compound & space group & system & theory & remark & highest-frequency Γ mode without LO–TO splitting [cm-1] & expt. \\
\hline
GaInBP$_{3}$ & P3m1 & - & PET-OMAD-S (machine-learned potential) & without LO-TO splitting & 706 & - \\
Ca$_{2}$AsCl & R-3m & - & PBEsol & without LO-TO splitting & 237 & - \\
Al-Pt compound Al$_{3}$Pt & Pm-3n & - & PET-OMAD-S (machine-learned potential) & without LO-TO splitting & 523 & - \\
rock-salt niobium carbide & - & P = 6 GPa & LDA & without LO-TO splitting & 571 & NbC (Fm-3m) at ambient pressure: zone-centre TO phonon 17 THz (zone-centre optical mode, TO and LO not distinguished) \\